* Al4Sb3As in P-43m, interstitial Pd, an ordered alloy: DD-RSH-CAM distance from the Pd atom to its nearest neighbour, Al (charge +1) 2.74 Å, distance from the Pd atom to its nearest neighbour, Al (charge 0) 2.49 Å